With HSEsol, we obtain for LuNi$_2$Si$_2$ (I4/mmm, tetragonal) an electronic DOS in a window of about ±0.2 eV centered on the Fermi energy of 0.400 states/eV per atom. Calculations on Nb$_6$V (C2/m, monoclinic) with r²SCAN yield an electronic DOS in a window of about ±0.2 eV centered on the Fermi energy of 1.505 states/eV per atom. With rVV10, we obtain for VPd7 (I4/mmm) (+2% uniaxial strain along [110]) an electronic DOS in a window of about ±0.2 eV centered on the Fermi energy of 1.024 states/eV per atom. With GGA-PBEsol, we obtain for InGa$_4$N$_2$As$_3$ (R3m, rhombohedral) an electronic DOS in a window of about ±0.2 eV centered on the Fermi energy of 0.097 states/eV per atom, a shear modulus (VRH average) of 39.16 GPa, an E$_{VRH}$ of 102.0 GPa, an elastic stiffness constant C$_{11}$ of 138.7 GPa, an elastic stiffness constant C$_{12}$ of 63.61 GPa and an elastic stiffness constant C$_{13}$ of 48.16 GPa. With MGGAC, we obtain for LaRhNi (Imma) an electronic DOS in a window of about ±0.2 eV centered on the Fermi energy of 0.619 states/eV per atom. Calculations on Co$_2$CrSe$_4$ (P$\bar{4}$2m, tetragonal) (on the lattice of Co2CrS4) with rVV10+SOC yield an electronic DOS in a window of about ±0.2 eV centered on the Fermi energy of 0.854 states/eV per atom, a maximum spin magnetic moment on a single atom of 0.673 Bohr magnetons and a max. abs. orbital moment on a single atom of 0.034 Bohr magnetons. Calculations on Ir$_3$In$_2$Al (P4/mmm, tetragonal) (+3.6% biaxial strain in the (001) plane) with LDA yield an electronic DOS in a window of about ±0.2 eV centered on the Fermi energy of 0.350 states/eV per atom. With r2SCAN+rVV10, we obtain for Ti2Co2Al (Immm) an electronic DOS in a window of about ±0.2 eV centered on the Fermi energy of 0.588 states/eV per atom.